Calculated properties

vdW-DF-cx run on ordered ZrSe0.5TeS0.5 (space group Cm) (remark: doubtful: it includes the strain energy of another functional's geometry) finished: mixing enthalpy with respect to Pm Zr2SeTe3 and Pm Zr2SeS3 = 4.420 meV per atom